| Compound | System | Method | Remark | Gallium-71 quadrupolar coupling C_Q [MHz] | EFG asymmetry parameter η |
|---|---|---|---|---|---|
| InGaZnO4 (amorphous) | Ga atom (bonded to 5 O at 1.90 to 2.01 Å), defect-free, melt-quenched sample 4 | r2SCAN | such values missed their lab check; a learned potential made the glass; the sign means little, as η is near 1 | 9.1 | 0.94 |